Computed values

crystal & space group & system & method & remark & unpaired electrons (charge 0) & unpaired electrons (charge -1) \\
\hline
diamond cubic Si & Fd-3m & O on Si's site & r²SCAN with HSE06 band edges & further charges may be stable & 0.00 & 1 \\